When Fr2MnI2Cl4 (I4/mmm, tetragonal) is calculated with GGA-PBEsol, the transverse acoustic velocity vT in polycrystalline form is 1.139 km/s and the ΘD (elastic) is 118.6 K.

We ran EAM (force field) on NiAu5Pd2 (C222) and found that its transverse acoustic velocity vT in polycrystalline form is 1.476 km/s and its ΘD (elastic) is 198.4 K.

When In3Al2P4As (R3m, rhombohedral) is calculated with GGA-PBEsol, the transverse acoustic velocity vT in polycrystalline form is 2.921 km/s and the ΘD (elastic) is 336.9 K.

When Al7P2As2Sb3 (R3m, rhombohedral) is calculated with GGA-PBEsol, the transverse acoustic velocity vT in polycrystalline form is 3.086 km/s and the ΘD (elastic) is 351.2 K.

We ran GGA-PBEsol on BaCoPtP2 (I-4m2, tetragonal) and found that its transverse acoustic velocity vT in polycrystalline form is 2.333 km/s and its ΘD (elastic) is 291.6 K.

We ran GGA-PBEsol on CaCo2O6 (P-31m, trigonal) and found that its transverse acoustic velocity vT in polycrystalline form is 3.532 km/s and its ΘD (elastic) is 527.0 K.

When La2Ru2SiGe (Imma, orthorhombic) is calculated with PET-OMAD-S (machine-learned potential), the transverse acoustic velocity vT in polycrystalline form is 2.120 km/s and the ΘD (elastic) is 255.2 K.

We ran EAM (force field) on AlPb3 (Pm-3m) and found that its transverse acoustic velocity vT in polycrystalline form is 1.178 km/s and its ΘD (elastic) is 131.4 K.

We ran HSE06 hybrid DFT on BaMnSn (P4/nmm, tetragonal) and found that its transverse acoustic velocity vT in polycrystalline form is 2.098 km/s and its ΘD (elastic) is 217.9 K.

When PbSi3Ge8 (P1, triclinic) is calculated with PET-OMat-S (machine-learned potential), the transverse acoustic velocity vT in polycrystalline form is 2.822 km/s and the ΘD (elastic) is 321.5 K.

We ran GGA-PBEsol on MgBeCu2F8 (P-1, triclinic) and found that its transverse acoustic velocity vT in polycrystalline form is 3.042 km/s and its ΘD (elastic) is 465.6 K.

When NaAgNb6O16 (C2, monoclinic) is calculated with MACE-MPA-0+D3(BJ) (machine-learned potential), the transverse acoustic velocity vT in polycrystalline form is 3.091 km/s and the ΘD (elastic) is 441.1 K.

We ran SevenNet-l3i5 (machine-learned potential) on Ir2Co4AlGa5 (I4/mmm, tetragonal) and found that its transverse acoustic velocity vT in polycrystalline form is 2.151 km/s and its ΘD (elastic) is 310.1 K.